Calculated properties

When the reaction SiHCl3* → SiHCl2* + Cl* on Co/Si-terminated CoSi(100) precovered with 13.7 Si per nm² (1.17 nm² cell) is calculated with optB88-vdW//rev-vdW-DF2 (remark: not checked against measurements), the surface reaction energy ΔE, each adsorbate in its own cell is -1.10 eV.